La5Bi4As [I4/mmm] was studied in r²SCAN+rVV10, where its V/N equals 35.0 Å³/atom.